{"compound": "α-cristobalite SiO2(101) with 4.9 single silanols per nm²", "system": "Cl atom (in CH4Cl2HfN; bonded to Hf; one of 2 alike) of the adsorbed product of the step O-HfCl3* + MeNH2 → O-HfCl2(NHMe)* + HCl (earlier: HfCl4 binds at O-H and loses Cl as HCl), coverage 0.61 per nm²", "method": "r²SCAN+rVV10", "remark": "the product may have lower forms", "bond length d(Cl-Hf) [Å]": 2.34, "Δz above the uppermost heavy atom of the adsorbate-free surface [Å]": 2.8}
{"compound": "β-Si3N4(10-10) surface with 4.5 NH2 and 4.5 NH groups per nm²", "system": "Cl atom (in Cl3Hf; bonded to Hf; accepting an H bond from N; one of 2 alike) of the adsorbed product of the step N-H* + HfCl4 → N-HfCl3* + HCl, coverage 0.76 per nm²", "method": "r²SCAN+rVV10", "remark": "the product may have lower forms", "bond length d(Cl-Hf) [Å]": 2.46, "H-bond distance as acceptor, measured to the H on the donor N [Å]": 2.35, "Δz above the uppermost heavy atom of the adsorbate-free surface [Å]": 0.7}
{"compound": "OH-terminated amorphous HfO2 (6.7 OH nm⁻²)", "system": "Cl atom (in Cl3Hf; bonded to Hf; one of 2 alike) of the adsorbed product of the step O-H* + HfCl4 → O-HfCl3* + HCl, coverage 0.84 per nm²", "method": "r²SCAN+rVV10", "remark": "one small patch, and a learned potential made the glass; the product may have lower forms", "bond length d(Cl-Hf) [Å]": 2.35, "Δz above the uppermost heavy atom of the adsorbate-free surface [Å]": 2.6}
{"compound": "hydroxylated α-Al2O3(1-102), with 4.1 terminal OH and 4.1 bridging OH per nm²", "system": "Cl atom (in Cl3Hf; bonded to Hf) of the adsorbed product of the step O-H* + HfCl4 → O-HfCl3* + HCl, coverage 0.82 per nm²", "method": "r²SCAN+rVV10", "remark": "the product may have lower forms", "bond length d(Cl-Hf) [Å]": 2.36, "Δz above the uppermost heavy atom of the adsorbate-free surface [Å]": 2.9}